Calculated properties

When the gas-phase dissociative ionization e⁻ + SiMe(OSiH3) → SiMe + SiH3O⁺ (rearranged) + 2 e⁻ is calculated with CCSD(T)//ωB97X-D3(BJ) (remark: not checked against measurements), the thermochemical threshold energy at 0 K is 11.60 eV.